Simulation summary

Formula & Case & Functional & Remark & Activation energy for interlayer sliding [meV per unit cell] & Lateral sliding barrier divided by the in-plane cell area [meV/Å²] \\
\hline
stack of two identically oriented BN monolayers gliding from the Ab Bc to the Ab Ca arrangement & compressed along the stacking direction at 8 GPa, stacking written bottom first, anions in caps & optB86b-vdW & not checked against measurements; this method probably binds layers somewhat too strongly & 13.64 & 2.500 \\